ReMo2TaS8 in No. 25 by r2SCAN+rVV10 → electronic density of states near the Fermi level (within about 0.4 eV) 0.358 states/eV per atom
NbTiC2 in No. 166, B substituting for C (B_C), doped with 12.5% boron by PBEsol → electronic density of states near the Fermi level (within about 0.4 eV) 0.301 states/eV per atom
SnCuAg2 in No. 31, Ga substituting for Sn (Ga_Sn), substitution level 1/8 by r2SCAN → electronic density of states near the Fermi level (within about 0.4 eV) 0.257 states/eV per atom
Al2Ga3InAs4N2 in No. 8 by PBE+D3(BJ) → electronic density of states near the Fermi level (within about 0.4 eV) 0.069 states/eV per atom
NbTaCN in No. 156 by PBE → electronic density of states near the Fermi level (within about 0.4 eV) 0.558 states/eV per atom
BaIr2P2 in I4/mmm, As substituting for P, 25% As by PBE → electronic density of states near the Fermi level (within about 0.4 eV) 0.438 states/eV per atom
Cu4PdLa in No. 160, neutral Cu vacancy (V_Cu) (11-fold site), 24-atom supercell by PBEsol → electronic density of states near the Fermi level (within about 0.4 eV) 0.420 states/eV per atom
osmium trioxide (OsO3) in No. 221, Cl substituting for O (Cl_O), substitution level 1/24 by PBE (remark: doubtful) → electronic density of states near the Fermi level (within about 0.4 eV) 0.439 states/eV per atom
B5N3As2 in No. 160, neutral B-on-As antisite defect (B_As) (site 2 of 2), 40-atom supercell by PBE → electronic density of states near the Fermi level (within about 0.4 eV) 0.056 states/eV per atom
CdCu2 Laves phase in No. 194, Ag substituting for Cd (Ag_Cd), doped with 8.33% silver by PBE → electronic density of states near the Fermi level (within about 0.4 eV) 0.352 states/eV per atom
Pt5Co3GeSi7 in No. 6 by TPSS → electronic density of states near the Fermi level (within about 0.4 eV) 0.252 states/eV per atom
lanthanum monotelluride (LaTe) in No. 139 by PBE → electronic density of states near the Fermi level (within about 0.4 eV) 0.722 states/eV per atom